DFT results

transition-state theory on rev-vdW-DF2//r2SCAN+rVV10 (no better than guessing on published processes) run on adsorbate-free TiN(100) paired with non-crystalline SiO2 bearing 4.1 OH per square nanometre, initial uptake of tricarbonyl(cycloheptatriene)molybdenum after the inhibitor butylphosphonic acid (100 Pa; a layer with a one-molecule gap in each cell wherever it stays), P_prec = 10 Pa (remark: this method missed its lab check on sticking probabilities; first steps on ideal surfaces, not a film's selectivity; one patch of a glass that a learned potential made; the slab has a lower form; this approach missed its lab check on selectivity; uptake on SiO2 may be too high; uptake on TiN(100) is rough) finished: log10 of the uptake rate on TiN(100) over that on SiO2 (150 °C) = -33.4, log10 of the uptake rate on TiN(100) over that on SiO2 (250 °C) = -27.5, log10 of the uptake rate on TiN(100) over that on SiO2 (350 °C) = -23.4